Calculated properties

r2SCAN gives Bᵢ in germanium (charge state -1) (remark: rough, as its electronic state depends on the k-points) a minimum principal value of the onsite force-constant tensor Φii of the boron atom of 7.6 eV/Å², a B self-force constant in the principal direction of intermediate stiffness of 7.9 eV/Å² and an on-site force constant of B along the stiffest direction of 20.5 eV/Å².